Calculated properties

We ran LAK on r2SCAN geometries on an O vacancy (charge +1; the missing O was bonded to 1 In and 2 Ga; nearest metals Ga at 1.7 Å, In at 2.1 Å, Ga at 2.6 Å, Ga at 2.6 Å and Ga at 3.4 Å) in amorphous In-Ga-Zn oxide (In:Ga:Zn = 2:3:1) (remark: not checked against measurements; a learned potential made the glass; this form is never the stable one in HSE06) and found that its standard deviation of the whole ESR pattern from In, Ga and H hyperfine splittings is 109.4 mT, its standard deviation of the whole ESR pattern from In, Ga and H hyperfine splittings (without the nucleus that adds most) is 27.4 mT and its participation ratio of the spin (as a share of a cell of about 170 atoms) is 0.031. When an O vacancy (charge +1; the missing O was bonded to 1 In, 1 Ga and 1 Zn; nearest metals Zn at 1.7 Å, Ga at 1.9 Å, In at 2.7 Å, Zn at 3.3 Å and Zn at 3.3 Å) in amorphous InGaZnO_x (In/Ga/Zn molar ratio 5/1/6) is calculated with LAK on r2SCAN geometries (remark: not checked against measurements; a learned potential made the glass; it may ionize in a larger cell; this form is never the stable one in HSE06), the standard deviation of the whole ESR pattern from In, Ga and H hyperfine splittings is 64.4 mT, the standard deviation of the whole ESR pattern from In, Ga and H hyperfine splittings (without the nucleus that adds most) is 14.8 mT and the participation ratio of the spin (as a share of a cell of about 160 atoms) is 0.053.